1. MoO2Cl2(ads) → MoOCl2(ads) + O(ads) on Mo(110) at a Zn precoverage of 14.3 nm⁻², 1.12 nm² cell: rev-vdW-DF2 Mo-O bond length in the transition state (breaking bond) 3.06 angstrom, imaginary frequency of the transition state (magnitude, rigid slab) 20 cm-1, q_Bader(ads) at the TS -1.54 e, ZPE difference between transition state and initial state -0.02 eV